Within r²SCAN+rVV10, the ordered Ge0.25Si0.75 (11-20) surface [R3m, #160] (film thickness: 3.9 Å, termination: H) is found to have a CBM depth below vacuum of 2.80 eV.
An isolated sheet of BiSbS3 was studied in r2SCAN meta-GGA, where its CBM depth below vacuum equals 5.02 eV.
Within PBE+D3(BJ), the (11-20) surface of Al5AsSb4 [R3m] (6.4 Å film) is found to have a CBM depth below vacuum of 4.80 eV.
Within PBE+D3(BJ), the InGaSbAs (11-20) surface [R3m, #160] (slab thickness = 6.5 Å) is found to have a CBM depth below vacuum of 4.51 eV.
Within r²SCAN+D3(BJ), an isolated sheet of Sb3GaS4Te2 (remark: doubtful) is found to have a CBM depth below vacuum of 4.31 eV.
the diamond cubic silicon (110) surface (film thickness: 7.7 Å, termination: H) was studied in DFT-LDA, where its CBM depth below vacuum equals 3.77 eV.
the Si3C (11-20) surface [P3m1, #156] (slab thickness = 6.8 Å) was studied in GGA-PBEsol, where its CBM depth below vacuum equals 4.55 eV.
An isolated sheet of ordered GeS0.5Se0.5 [P2_1/m, #11] (1L nanosheet) was studied in HSE06@PBE, where its CBM depth below vacuum equals 3.10 eV.
Within DFT-LDA, the SnGe4Si (11-20) surface [P3m1, #156] (film thickness: 8.3 Å, termination: H) is found to have a CBM depth below vacuum of 3.68 eV.
Within GGA-PBEsol, the SnGe2 (100) surface [C2/m, #12] (film thickness: 6.3 Å, termination: H) is found to have a CBM depth below vacuum of 3.84 eV.
Within r2SCAN meta-GGA, a sheet of PbBr2 is found to have a CBM depth below vacuum of 4.10 eV.
Within vdW-DF-cx, the (001) surface of low cristobalite (silica) (slab thickness = 7.1 Å) is found to have a CBM depth below vacuum of 4.70 eV. In the lab, SiO2 (phase not stated) shows an electron affinity of 0.9 eV.
Within TPSS, an isolated sheet of antimonselite (antimony selenide) (2-layer-thick film) is found to have a CBM depth below vacuum of 4.21 eV. As measured, Sb2Se3 (Pnma) has an electron affinity of 4.15 eV.
the zinc blende Si0.5Ge0.5 (110) surface (film thickness: 13.7 Å, termination: H) was studied in AM05, where its CBM depth below vacuum equals 3.36 eV.
the Pb3S2Se (11-20) surface [P-3m1, #164] (slab thickness = 4.2 Å) was studied in DFT-LDA, where its CBM depth below vacuum equals 3.45 eV.
An isolated sheet of Ge4S2SeTe [Cm, #8] (1L nanosheet) was studied in SCAN (remark: doubtful), where its CBM depth below vacuum equals 3.65 eV.
Within r2SCAN meta-GGA, the (11-20) surface of KO3Br [R3m] (11.8 Å film) is found to have a CBM depth below vacuum of 2.18 eV.
The (11-20) surface of wurtzite AlN [P63mc] (9.4 Å film) was studied in GGA-PBE, where its CBM depth below vacuum equals 2.87 eV. When AlN (wurtzite, P63mc) is measured, the electron affinity is 1.9 eV (298 K).
Within GGA-PBEsol, the tetragonal germanium dioxide (110) surface (slab thickness = 12.5 Å) is found to have a CBM depth below vacuum of 6.39 eV.
An isolated sheet of zirconium disulfide [P-3m1, #164] (1L nanosheet) was studied in DFT-LDA, where its CBM depth below vacuum equals 5.54 eV.
The (11-20) surface of InGaAlAs3 [P3m1] (8.3 Å film) was studied in GGA-PBEsol, where its CBM depth below vacuum equals 3.90 eV.
Within GGA-PBEsol, an isolated sheet of GeSb2SeTe3 (remark: doubtful) is found to have a CBM depth below vacuum of 4.13 eV.
the ordered Sn0.5Ge0.25Si0.25 (11-20) surface [R3m, #160] (film thickness: 6.4 Å, termination: H) was studied in PBE+D3, where its CBM depth below vacuum equals 3.35 eV.
the Sn2Si3C4Ge (11-20) surface [P3m1, #156] (slab thickness = 3.4 Å) was studied in r2SCAN meta-GGA, where its CBM depth below vacuum equals 3.81 eV.